Relaxed structures from a DFT study of Ga on As's site at the As core of the Lomer edge dislocation in GaAs (F-43m)

They can include metastable forms and reference structures, such as a clean host or a free molecule. Learned potentials proposed many of the starting structures, and made any amorphous part.

The defect in the dipole's cell (As279Ga281, charge -2), relaxed in r2SCAN:
560
Lattice="19.9079 -20.1493 -2.0116 19.9108 20.1493 1.9971 0 0 16.0337" pbc="T T T"
Ga 19.942 -17.995 -0.003
As 22.045 -16.56 -0.008
As 18.071 -16.503 -0.006
Ga 24.433 -12.28 -0.009
Ga 20.442 -12.246 -0.007
Ga 16.547 -12.144 -0.003
Ga 12.632 -11.994 0
As 26.513 -10.882 -0.01
As 22.456 -10.807 -0.009
As 10.617 -10.68 -0.004
As 14.637 -10.682 -0.005
As 18.533 -10.75 -0.006
Ga 8.631 -6.678 -0.002
Ga 12.597 -6.678 -0.005
Ga 16.499 -6.565 -0.005
Ga 20.373 -6.473 -0.008
Ga 24.387 -6.463 -0.01
Ga 28.474 -6.378 -0.014
Ga 32.58 -6.383 -0.015
As 10.614 -5.364 -0.004
As 6.726 -5.224 -0.004
As 14.503 -5.225 -0.004
As 18.356 -5.037 -0.007
As 22.322 -5.026 -0.009
As 26.362 -4.971 -0.008
As 34.703 -5.003 -0.026
As 30.522 -4.865 -0.014
Ga 9.395 -1.237 -0.003
Ga 11.831 -1.238 -0.004
Ga 5.544 -0.821 -0.001
Ga 15.679 -0.821 -0.006
Ga 1.525 -0.738 0.002
Ga 19.698 -0.74 -0.006
Ga 23.743 -0.692 -0.004
Ga 37.294 -0.693 -0.005
Ga 27.853 -0.611 -0.002
Ga 33.187 -0.619 0.004
As 19.562 -19.4 1.997
Ga 18.291 -15.09 1.997
Ga 22.257 -15.137 1.996
As 20.331 -13.665 1.997
As 24.348 -13.733 1.995
As 16.472 -13.518 1.999
Ga 18.534 -9.358 1.998
Ga 22.46 -9.362 1.996
Ga 26.505 -9.39 1.994
Ga 30.526 -9.4 1.993
Ga 10.615 -9.339 2
Ga 14.627 -9.339 1.999
As 8.606 -8.019 2.001
As 12.624 -8.019 1.999
As 16.578 -7.933 1.999
As 20.474 -7.896 1.997
As 24.469 -7.924 1.995
As 28.514 -7.874 1.994
Ga 10.614 -4.031 2
Ga 6.84 -3.863 2
Ga 14.386 -3.864 2
Ga 18.163 -3.624 1.997
Ga 22.138 -3.592 1.994
Ga 26.243 -3.504 1.994
Ga 34.824 -3.545 1.973
Ga 30.553 -3.361 1.984
As 8.789 -2.513 2
As 12.438 -2.514 2
As 5.116 -2.214 2.003
As 16.109 -2.214 1.999
As 20.049 -2.147 1.998
As 24.06 -2.115 1.999
As 32.836 -2.082 1.978
As 36.978 -2.117 1.998
As 28.229 -2.009 2.01
Ga 8.18 1.912 2.002
Ga 13.046 1.912 1.999
Ga 4.05 2.102 2.004
Ga 17.177 2.1 1.996
Ga 21.192 2.152 1.995
Ga 25.137 2.215 2.001
Ga 35.903 2.22 2.025
Ga 28.806 2.671 2.049
As 10.615 3.107 2
As 6.24 3.47 2.002
As 14.989 3.467 1.999
As 19.093 3.586 1.997
As 23.067 3.641 1.996
As 26.783 3.936 1.99
As 34.267 3.95 1.969
As 30.562 4.253 1.984
Ga 8.601 7.72 2.001
Ga 12.633 7.718 2
Ga 16.71 7.865 1.998
Ga 20.704 7.898 1.997
Ga 24.598 8.006 1.996
Ga 28.514 8.158 2
As 10.617 9.242 2.001
As 14.63 9.262 1.999
As 18.689 9.333 1.998
As 22.61 9.396 1.995
As 26.507 9.467 1.996
Ga 24.641 13.586 1.995
Ga 16.767 13.665 1.989
Ga 20.768 13.675 1.997
As 18.818 15.12 1.998
As 22.783 15.112 1.996
Ga 32.288 2.606 2.087
Ga 19.942 -17.995 3.997
As 22.045 -16.56 4.001
As 18.071 -16.503 4
Ga 24.434 -12.28 4
Ga 20.442 -12.245 4.001
Ga 16.547 -12.144 4
Ga 12.632 -11.994 3.999
As 26.513 -10.882 3.999
As 22.457 -10.807 4
As 10.617 -10.679 4.004
As 14.637 -10.682 4.003
As 18.533 -10.75 4.002
Ga 8.631 -6.677 4.005
Ga 12.597 -6.678 4.003
Ga 16.499 -6.565 4.003
Ga 20.374 -6.472 4.001
Ga 24.389 -6.46 3.999
Ga 28.479 -6.37 3.998
Ga 32.581 -6.375 3.997
As 10.614 -5.364 4.004
As 6.725 -5.224 4.005
As 14.503 -5.225 4.004
As 18.356 -5.036 4.001
As 22.323 -5.024 4
As 26.364 -4.968 3.998
As 34.694 -4.983 3.997
As 30.528 -4.856 3.998
Ga 9.396 -1.239 4.005
Ga 11.83 -1.24 4.004
Ga 5.551 -0.82 4.007
Ga 15.671 -0.821 4.002
Ga 1.538 -0.735 4.008
Ga 19.679 -0.74 4.001
Ga 23.698 -0.69 4
Ga 37.298 -0.662 3.995
Ga 27.795 -0.552 3.999
Ga 33.071 -0.634 3.994
As 7.75 0.53 4.006
As 13.475 0.53 4.003
As 3.681 0.698 4.008
As 17.543 0.697 4.001
As 21.562 0.75 4
As 25.571 0.814 4
As 35.404 0.812 3.995
As 29.295 1.311 3.996
Ga 31.764 1.299 3.999
Ga 10.616 4.634 4.005
Ga 6.402 4.913 4.006
Ga 14.829 4.911 4.003
Ga 18.884 5.01 4.002
Ga 22.854 5.055 4.001
Ga 26.684 5.299 3.998
Ga 34.373 5.281 3.997
Ga 30.533 5.531 3.998
As 8.582 6.215 4.005
As 12.65 6.213 4.004
As 16.793 6.411 4.003
As 20.813 6.477 4.001
As 24.668 6.631 3.999
As 28.531 6.821 3.999
As 32.534 6.823 3.997
Ga 14.64 10.755 4.003
Ga 18.686 10.779 4.002
Ga 22.609 10.79 4
Ga 26.514 10.813 3.999
As 16.679 12.214 4.002
As 20.668 12.249 4.001
As 24.563 12.216 3.999
As 12.631 12.27 4.004
Ga 22.973 16.526 4
Ga 18.995 16.56 4.003
As 21.086 18.002 4.003
Ga 32.289 2.605 5.911
Ga 28.807 2.67 5.945
As 19.542 -19.402 6.001
Ga 18.289 -15.092 6.001
Ga 22.256 -15.138 6.004
As 20.33 -13.667 6.006
As 24.347 -13.734 6.004
As 16.485 -13.502 6.016
Ga 18.534 -9.358 6.006
Ga 22.46 -9.361 6.004
Ga 26.505 -9.39 6.003
Ga 30.526 -9.4 6.002
Ga 10.615 -9.337 6.006
Ga 14.627 -9.337 6.005
As 8.606 -8.018 6.009
As 12.624 -8.018 6.007
As 16.578 -7.932 6.007
As 20.474 -7.895 6.005
As 24.469 -7.924 6.003
As 28.513 -7.874 6.002
Ga 10.613 -4.031 6.008
Ga 6.84 -3.863 6.008
Ga 14.386 -3.864 6.008
Ga 18.163 -3.623 6.006
Ga 22.139 -3.591 6.005
Ga 26.243 -3.503 6.002
Ga 34.823 -3.544 6.021
Ga 30.554 -3.36 6.01
As 8.789 -2.513 6.008
As 12.438 -2.514 6.009
As 5.116 -2.214 6.01
As 16.109 -2.213 6.006
As 20.049 -2.147 6.004
As 24.06 -2.114 6
As 32.836 -2.081 6.013
As 36.977 -2.116 5.992
As 28.23 -2.009 5.987
Ga 8.18 1.912 6.01
Ga 13.046 1.912 6.008
Ga 4.051 2.102 6.012
Ga 17.177 2.1 6.006
Ga 21.192 2.152 6.006
Ga 25.137 2.215 5.999
Ga 35.903 2.22 5.965
As 10.615 3.107 6.009
As 6.241 3.47 6.011
As 14.989 3.468 6.008
As 19.093 3.586 6.007
As 23.067 3.641 6.006
As 26.783 3.935 6.006
As 34.268 3.95 6.025
As 30.563 4.252 6.011
Ga 8.601 7.721 6.01
Ga 12.633 7.72 6.009
Ga 16.709 7.866 6.007
Ga 20.703 7.899 6.005
Ga 24.597 8.006 6.002
Ga 28.513 8.159 5.997
As 10.617 9.243 6.009
As 14.63 9.264 6.008
As 18.689 9.334 6.007
As 22.61 9.396 6.004
As 26.506 9.467 6.002
Ga 24.64 13.586 6.003
Ga 16.758 13.677 6.007
Ga 20.766 13.676 6.006
As 18.817 15.122 6.006
As 22.782 15.112 6.005
Ga 19.934 -18.003 8.006
As 22.036 -16.563 8.008
As 18.062 -16.509 8.006
Ga 24.433 -12.281 8.008
Ga 20.441 -12.246 8.01
Ga 16.552 -12.133 8.016
Ga 12.63 -11.983 8.009
As 26.512 -10.883 8.007
As 22.456 -10.808 8.009
As 10.615 -10.672 8.014
As 14.638 -10.676 8.013
As 18.538 -10.743 8.015
Ga 8.631 -6.676 8.013
Ga 12.597 -6.676 8.011
Ga 16.499 -6.564 8.011
Ga 20.374 -6.471 8.009
Ga 24.387 -6.462 8.008
Ga 28.474 -6.378 8.01
Ga 32.58 -6.382 8.009
As 10.614 -5.362 8.012
As 6.725 -5.224 8.013
As 14.503 -5.224 8.012
As 18.356 -5.036 8.01
As 22.323 -5.024 8.009
As 26.363 -4.971 8.004
As 34.703 -5.003 8.019
As 30.522 -4.865 8.009
Ga 9.395 -1.238 8.013
Ga 11.831 -1.238 8.012
Ga 5.545 -0.821 8.014
Ga 15.679 -0.821 8.01
Ga 1.525 -0.739 8.014
Ga 19.698 -0.74 8.009
Ga 23.743 -0.692 8.004
Ga 37.295 -0.693 7.994
Ga 27.854 -0.611 7.998
Ga 33.188 -0.619 7.986
As 7.746 0.529 8.014
As 13.479 0.529 8.011
As 3.67 0.696 8.015
As 17.555 0.695 8.009
As 21.59 0.747 8.008
As 25.634 0.82 8.003
As 35.41 0.824 7.985
As 29.297 1.359 7.989
As 31.782 1.376 8.012
Ga 10.615 4.634 8.014
Ga 6.402 4.912 8.015
Ga 14.829 4.911 8.012
Ga 18.884 5.009 8.01
Ga 22.853 5.054 8.008
Ga 26.682 5.306 8.001
Ga 34.385 5.314 8.003
Ga 30.521 5.566 7.983
As 8.581 6.214 8.014
As 12.65 6.213 8.013
As 16.793 6.411 8.012
As 20.813 6.477 8.01
As 24.665 6.633 8.009
As 28.516 6.841 8.01
As 32.533 6.835 8.007
Ga 14.64 10.755 8.013
Ga 18.686 10.779 8.011
Ga 22.61 10.79 8.008
Ga 26.514 10.813 8.005
As 16.679 12.214 8.013
As 20.668 12.25 8.01
As 24.563 12.217 8.007
As 12.631 12.27 8.013
Ga 22.973 16.527 8.009
Ga 18.994 16.561 8.01
As 21.086 18.003 8.007
As 19.542 -19.402 10.014
Ga 18.283 -15.099 10.014
Ga 22.251 -15.141 10.013
As 20.324 -13.671 10.013
As 24.343 -13.736 10.011
As 16.475 -13.513 10.016
Ga 18.538 -9.35 10.015
Ga 22.46 -9.362 10.013
Ga 26.503 -9.393 10.012
Ga 10.614 -9.332 10.017
Ga 14.627 -9.333 10.016
As 8.604 -8.015 10.018
As 12.624 -8.014 10.016
As 16.579 -7.93 10.016
As 20.477 -7.891 10.014
As 24.469 -7.925 10.012
As 28.512 -7.88 10.012
Ga 10.614 -4.031 10.017
Ga 6.84 -3.863 10.017
Ga 14.387 -3.863 10.017
Ga 18.165 -3.623 10.014
Ga 22.142 -3.591 10.012
Ga 26.238 -3.514 10.009
Ga 34.819 -3.525 10.009
Ga 30.538 -3.364 10.01
As 8.789 -2.513 10.017
As 12.438 -2.513 10.017
As 5.115 -2.214 10.019
As 16.111 -2.214 10.015
As 20.053 -2.147 10.013
As 24.068 -2.114 10.01
As 36.98 -2.117 10.004
As 28.237 -2.021 10.009
As 32.824 -2.026 10.005
Ga 8.176 1.91 10.018
Ga 13.049 1.91 10.016
Ga 4.044 2.099 10.02
Ga 17.183 2.099 10.014
Ga 21.2 2.147 10.012
Ga 25.143 2.204 10.007
Ga 35.904 2.201 9.993
Ga 28.803 2.68 9.995
Ga 32.257 2.67 10.013
As 10.614 3.106 10.017
As 6.236 3.468 10.018
As 14.992 3.466 10.015
As 19.1 3.584 10.014
As 23.075 3.637 10.012
As 26.778 3.935 10.008
As 34.276 3.939 10.009
As 30.532 4.284 10.006
Ga 8.6 7.72 10.018
Ga 12.633 7.718 10.017
Ga 16.71 7.864 10.016
Ga 20.704 7.898 10.014
Ga 24.597 8.008 10.012
Ga 28.509 8.171 10.011
As 10.617 9.241 10.017
As 14.63 9.262 10.016
As 18.689 9.333 10.016
As 22.609 9.397 10.013
As 26.501 9.475 10.013
Ga 24.64 13.587 10.01
Ga 16.767 13.665 10.026
Ga 20.767 13.676 10.014
As 18.818 15.121 10.014
As 22.782 15.112 10.012
Ga 19.934 -18.003 12.022
As 22.036 -16.563 12.018
As 18.062 -16.509 12.021
Ga 24.432 -12.283 12.015
Ga 20.441 -12.247 12.017
Ga 16.552 -12.134 12.015
Ga 12.63 -11.983 12.023
As 26.511 -10.886 12.015
As 22.455 -10.809 12.015
As 10.615 -10.672 12.02
As 14.638 -10.677 12.018
As 18.538 -10.744 12.016
Ga 8.63 -6.676 12.023
Ga 12.597 -6.676 12.022
Ga 16.5 -6.563 12.021
Ga 20.375 -6.47 12.019
Ga 24.387 -6.463 12.016
Ga 28.474 -6.378 12.015
Ga 32.581 -6.382 12.014
As 10.614 -5.362 12.022
As 6.725 -5.223 12.022
As 14.503 -5.224 12.022
As 18.357 -5.035 12.019
As 22.325 -5.022 12.018
As 26.364 -4.972 12.015
As 34.691 -4.982 12.014
As 30.527 -4.861 12.014
Ga 9.395 -1.238 12.022
Ga 11.831 -1.238 12.021
Ga 5.544 -0.821 12.024
Ga 15.68 -0.821 12.019
Ga 1.525 -0.741 12.025
Ga 19.7 -0.741 12.018
Ga 23.743 -0.696 12.017
Ga 37.302 -0.698 12.012
Ga 27.841 -0.618 12.015
Ga 33.216 -0.625 12.012
As 7.745 0.529 12.023
As 13.48 0.529 12.02
As 3.669 0.695 12.025
As 17.557 0.695 12.018
As 21.592 0.746 12.017
As 25.633 0.819 12.017
As 35.416 0.821 12.012
As 31.767 1.347 12.015
As 29.283 1.355 12.015
Ga 10.615 4.632 12.021
Ga 6.399 4.911 12.023
Ga 14.831 4.909 12.02
Ga 18.888 5.007 12.018
Ga 22.858 5.05 12.017
Ga 26.687 5.302 12.015
Ga 34.373 5.301 12.014
Ga 30.527 5.571 12.014
As 8.58 6.212 12.022
As 12.65 6.21 12.02
As 16.796 6.409 12.019
As 20.818 6.473 12.017
As 24.669 6.631 12.016
As 28.519 6.839 12.015
As 32.536 6.838 12.013
Ga 10.617 10.745 12.023
Ga 14.64 10.751 12.022
Ga 18.69 10.774 12.023
Ga 22.609 10.791 12.017
Ga 26.511 10.819 12.016
As 16.682 12.206 12.027
As 20.668 12.25 12.018
As 24.56 12.221 12.016
As 12.63 12.266 12.023
Ga 22.972 16.526 12.017
Ga 18.997 16.555 12.017
As 21.084 18.002 12.016
As 19.542 -19.401 14.027
Ga 18.289 -15.092 14.027
Ga 22.256 -15.138 14.022
As 20.33 -13.667 14.021
As 24.347 -13.735 14.02
As 16.485 -13.503 14.015
Ga 18.533 -9.358 14.024
Ga 22.459 -9.363 14.02
Ga 26.503 -9.393 14.018
Ga 10.615 -9.338 14.028
Ga 14.627 -9.337 14.026
As 8.606 -8.018 14.027
As 12.624 -8.018 14.025
As 16.578 -7.933 14.024
As 20.474 -7.896 14.021
As 24.468 -7.926 14.02
As 28.512 -7.88 14.017
Ga 10.614 -4.031 14.026
Ga 6.84 -3.862 14.026
Ga 14.387 -3.863 14.026
Ga 18.165 -3.623 14.023
Ga 22.142 -3.59 14.022
Ga 26.238 -3.514 14.021
Ga 34.819 -3.525 14.018
Ga 30.538 -3.364 14.018
As 8.789 -2.512 14.026
As 12.438 -2.513 14.026
As 5.115 -2.214 14.028
As 16.111 -2.213 14.024
As 20.053 -2.146 14.023
As 24.069 -2.114 14.023
As 36.98 -2.117 14.019
As 28.237 -2.021 14.022
As 32.824 -2.027 14.02
Ga 8.176 1.91 14.027
Ga 13.049 1.91 14.024
Ga 4.044 2.099 14.03
Ga 17.183 2.099 14.022
Ga 21.2 2.147 14.022
Ga 25.143 2.205 14.026
Ga 35.904 2.201 14.03
Ga 28.803 2.681 14.035
Ga 32.257 2.669 14.016
As 10.614 3.106 14.025
As 6.236 3.468 14.027
As 14.992 3.466 14.024
As 19.1 3.584 14.023
As 23.075 3.637 14.022
As 26.778 3.936 14.021
As 34.276 3.939 14.018
As 30.532 4.283 14.023
Ga 8.6 7.717 14.026
Ga 12.632 7.715 14.025
Ga 16.71 7.862 14.023
Ga 20.707 7.894 14.021
Ga 24.597 8.007 14.02
Ga 28.51 8.171 14.019
As 10.616 9.238 14.025
As 14.63 9.258 14.024
As 18.693 9.326 14.023
As 22.61 9.396 14.019
As 26.502 9.474 14.018
Ga 24.64 13.587 14.021
Ga 16.76 13.676 14.024
Ga 20.767 13.675 14.023
As 18.817 15.122 14.023
As 22.781 15.113 14.022
As 7.746 0.529 16.032
As 13.48 0.529 16.029
As 3.67 0.696 16.034
As 17.555 0.696 16.027
As 21.59 0.747 16.027
As 25.634 0.82 16.031
As 35.409 0.824 16.038
As 29.297 1.359 16.039
As 31.782 1.376 16.018
Ga 10.615 4.633 16.029
Ga 6.401 4.912 16.031
Ga 14.829 4.909 16.028
Ga 18.885 5.008 16.026
Ga 22.854 5.053 16.027
Ga 26.682 5.306 16.028
Ga 34.384 5.313 16.024
Ga 30.521 5.566 16.045
As 8.581 6.213 16.03
As 12.65 6.211 16.029
As 16.794 6.41 16.028
As 20.814 6.475 16.026
As 24.665 6.633 16.023
As 28.516 6.841 16.02
As 32.533 6.835 16.019
Ga 10.617 10.745 16.028
Ga 14.641 10.751 16.027
Ga 18.69 10.774 16.024
Ga 22.611 10.789 16.025
Ga 26.515 10.812 16.026
As 16.682 12.205 16.022
As 20.669 12.248 16.026
As 24.564 12.216 16.024
As 12.63 12.265 16.028
Ga 22.972 16.527 16.027
Ga 18.997 16.556 16.029
As 21.084 18.002 16.027
